{"compound": "alpha-cristobalite SiO2", "space_group": "P41212", "system": "(001) surface, 5.1 Å film", "method": "DFT (PBE)", "conduction band minimum below the vacuum level [eV]": 4.14, "observed": "SiO2 (phase not stated): electron affinity = 0.9 eV"}
{"compound": "monoclinic ordered BiSbSe0.5Te2.5", "space_group": "Pm", "system": "two-dimensional structure, 1L", "method": "DFT-LDA", "remark": "doubtful", "conduction band minimum below the vacuum level [eV]": 4.51}
{"compound": "skippenite (Bi2Se2Te)", "system": "two-dimensional structure, number of layers: 2", "method": "HSE06@PBE", "conduction band minimum below the vacuum level [eV]": 4.58}
{"compound": "ZnSiN2", "space_group": "P3m1", "system": "(11-20) surface, 6.2 Å film", "method": "RPBE", "conduction band minimum below the vacuum level [eV]": 3.74}
{"compound": "RbAuS", "space_group": "Cmcm", "system": "(100) surface, 6.6 Å film", "method": "DFT (PBEsol)", "conduction band minimum below the vacuum level [eV]": 2.44}
{"compound": "monoclinic chromium thiophosphate (CrPS4)", "space_group": "C2/m", "system": "two-dimensional structure, 1L", "method": "DFT-LDA", "conduction band minimum below the vacuum level [eV]": 5.10}
{"compound": "zinc-blende titanium carbide (110) surface", "system": "d_slab = 8.4 Å", "method": "DFT (PBEsol)", "conduction band minimum below the vacuum level [eV]": 3.41}
{"compound": "rhombohedral BiSbSeTe2", "space_group": "R3m", "system": "two-dimensional structure, number of layers: 2", "method": "PBE+D3(BJ)", "remark": "doubtful", "conduction band minimum below the vacuum level [eV]": 4.14}
{"compound": "trigonal BeZnO2 (beryllium zinc oxide)", "space_group": "P3m1", "system": "(11-20) face, d_slab = 4.5 Å", "method": "DFT-LDA", "conduction band minimum below the vacuum level [eV]": 3.56}
{"compound": "Hf2ZrS2Se4", "space_group": "Cm", "system": "sheet, 2 layers", "method": "rev-vdW-DF2", "conduction band minimum below the vacuum level [eV]": 5.37}
{"compound": "monoclinic ordered GeS0.2Te0.8 (010) surface", "space_group": "Cm", "system": "d_slab = 4.1 Å", "method": "HSE06@PBE", "conduction band minimum below the vacuum level [eV]": 3.80}
{"compound": "trigonal ordered ZnS0.5Te0.5 (11-20) surface", "space_group": "P3m1", "system": "d_slab = 8.1 Å", "method": "vdW-DF2", "conduction band minimum below the vacuum level [eV]": 4.01}
{"compound": "monoclinic ordered Hf0.5Zr0.5O2 (001) surface", "space_group": "P21/m", "system": "d_slab = 21.4 Å", "method": "DFT (PBEsol)", "remark": "doubtful: the cells may differ in a second way, such as a distortion that only some of them made, so their differences needn't come from the stated change", "conduction band minimum below the vacuum level [eV]": 2.12}
{"compound": "tetragonal zirconium dioxide (100) surface", "system": "d_slab = 7.2 Å", "method": "DFT (PBE)", "conduction band minimum below the vacuum level [eV]": 2.48, "observed": "ZrO2 (phase not stated): electron affinity = 2.07 eV"}
{"compound": "chalcopyrite silver indium sulfide (110) surface", "system": "d_slab = 4.2 Å", "method": "DFT (PBE)", "conduction band minimum below the vacuum level [eV]": 4.09}
{"compound": "rhombohedral ordered In0.4Ga0.2Al0.4As (11-20) surface", "space_group": "R3m", "system": "d_slab = 6.2 Å", "method": "DFT (PBEsol)", "conduction band minimum below the vacuum level [eV]": 4.83}
{"compound": "trigonal Cd3SSeTe (11-20) surface", "space_group": "P3m1", "system": "d_slab = 8.8 Å", "method": "PBE+D3(BJ)", "conduction band minimum below the vacuum level [eV]": 4.21}
{"compound": "alpha-tin monosulfide", "space_group": "Pnma", "system": "two-dimensional structure, number of layers: 2", "method": "HSE06 hybrid DFT", "conduction band minimum below the vacuum level [eV]": 3.14, "observed": "SnS (Pnma): electron affinity = 3.65 eV (single crystal, 300 K, XPS and IPES)"}
{"compound": "trigonal Sc2GaN3 (scandium gallium nitride)", "space_group": "P-3m1", "system": "(10-10) face, d_slab = 5.4 Å", "method": "rev-vdW-DF2", "conduction band minimum below the vacuum level [eV]": 3.58}
{"compound": "thenardite (Na2SO4)", "space_group": "Fddd", "system": "(001) surface, 6.2 Å film", "method": "HSE06@PBE", "conduction band minimum below the vacuum level [eV]": 1.91}
{"compound": "rhombohedral PbHgS2 (lead mercury sulfide)", "space_group": "R3m", "system": "(11-20) face, d_slab = 8.2 Å", "method": "DFT (PBEsol)", "conduction band minimum below the vacuum level [eV]": 3.89}
{"compound": "Hf2ZrS3Se3", "system": "sheet", "method": "DFT (PBEsol)", "conduction band minimum below the vacuum level [eV]": 5.16}
{"compound": "Zn3CdCl8", "space_group": "R-3m", "system": "sheet, 1 layer", "method": "r2SCAN+D3(BJ)", "conduction band minimum below the vacuum level [eV]": 3.06}
{"compound": "Ag2O3", "space_group": "Fdd2", "system": "(010) surface, 12.9 Å film", "method": "DFT (PBE)", "conduction band minimum below the vacuum level [eV]": 6.40}
{"compound": "calcium fluoride (CaF2)", "system": "(111) slab, ~9 Å thick", "method": "DFT (PBEsol)", "conduction band minimum below the vacuum level [eV]": 1.30}
{"compound": "hexagonal InScS3 (indium scandium sulfide)", "space_group": "P63/mmc", "system": "(10-10) face, d_slab = 14.4 Å", "method": "rev-vdW-DF2", "conduction band minimum below the vacuum level [eV]": 4.95}
{"compound": "rhombohedral ScInO3 (scandium indium oxide)", "space_group": "R-3", "system": "(0001) face, d_slab = 19.1 Å", "method": "DFT (PBEsol)", "conduction band minimum below the vacuum level [eV]": 3.33}
{"compound": "wurtzite cadmium selenide (10-10) surface", "system": "d_slab = 7.6 Å", "method": "HSE06 hybrid DFT", "conduction band minimum below the vacuum level [eV]": 4.05, "observed": "CdSe (wurtzite, P63mc): electron affinity = 4.95 eV (300 K)"}
{"compound": "rhombohedral caesium oxide (Cs2O)", "space_group": "R-3m", "system": "(11-20) face, d_slab = 6.4 Å", "method": "DFT (PBE)", "conduction band minimum below the vacuum level [eV]": 1.63, "observed": "Cs2O (R-3m): electron affinity = 0.6 eV"}
{"compound": "Na2HCl", "system": "(11-20) film, about 7 Å thick ({110} on the underlying cubic axes)", "method": "DFT (PBE)", "conduction band minimum below the vacuum level [eV]": 1.50}
{"compound": "hafnia (HfO2)", "system": "(100) slab, thickness ≈ 9 Å, Zr substituted for the outermost Hf", "method": "DFT (PBEsol)", "conduction band minimum below the vacuum level [eV]": 1.96}
{"compound": "anhydrite-type NaO4Cl (001) surface", "system": "d_slab = 7.1 Å", "method": "PW91", "conduction band minimum below the vacuum level [eV]": 1.59}